Simulation summary

| formula | symmetry | system | method | remark | semilocal ionization energy [eV] | χ (semilocal DFT) [eV] |
|---|---|---|---|---|---|---|
| Cs2AgCl3 | Pnma | (012) surface, against: InP | r²SCAN+rVV10 | about 0.5 eV more on a face of like energy | 5.68 | 2.14 |
| (10$\bar{1}$0) BaPb$_3$O$_4$ surface | P$\bar{6}$2c, No. 190 | against: GaAs | r²SCAN+rVV10 | the crystal distorts in a learned potential | 4.64 | 2.25 |
| (201) Cs$_2$MgGeSe$_4$ surface | P4$_2$/nnm, No. 134 | - | r²SCAN+rVV10 | about 0.3 eV more on a face of like energy | 4.49 | 3.42 |
| (110) Fe$_2$TiSi surface | Fm$\bar{3}$m, No. 225 | atoms: as cut | r²SCAN+rVV10 | - | 4.87 | 4.07 |
| (100) GeSi$_2$O$_6$ surface | Pnma, No. 62 | against: GaAs | DFT (r2SCAN) | - | 8.88 | 4.18 |
| (100) Ba$_2$BeSiO$_2$N$_2$ surface | Cmc2$_1$, No. 36 | - | r²SCAN+rVV10 | - | 3.74 | 0.67 |
| (110) FeC surface | F$\bar{4}$3m, No. 216 | atoms: as cut | r²SCAN+rVV10 | - | 5.15 | 4.47 |
| (11$\bar{2}$0) HoGeTe$_3$ surface | R$\bar{3}$, No. 148 | against: TiO2 | r²SCAN+rVV10 | 4f levels left out | 5.96 | 5.00 |
| (100) BiSb$_3$O$_4$(AsO$_4$)$_4$ surface | P1, No. 1 | - | r²SCAN+rVV10 | - | 8.56 | 6.39 |
| (11$\bar{2}$1) Li$_2$PbTeO$_6$ surface | P312, No. 149 | - | r²SCAN+rVV10 | - | 6.46 | 5.51 |
| (0001) Cs$_6$ZnSb$_2$Te surface | R$\bar{3}$m, No. 166 | - | r²SCAN+rVV10 | - | 2.36 | 1.12 |
| Mg2ZnO3 | Immm | (001) surface | DFT (r2SCAN) | - | 5.09 | 1.46 |
| (110) Ba(N$_3$)$_2$ surface | Fddd, No. 70 | - | DFT (r2SCAN) | - | 6.44 | 2.30 |
| (001) Cs$_3$LiAg$_2$TeS$_2$ surface | P2$_1$/m, No. 11 | - | r²SCAN+rVV10 | - | 1.50 | -0.22 |
| (001) HgZn$_2$(SeH)Se$_2$Cl surface | P2$_1$/m, No. 11 | - | r²SCAN+rVV10 | - | 5.56 | 4.15 |
| MgCN2 | R-3m | (01-12) surface | DFT (r2SCAN) | - | 5.64 | 1.34 |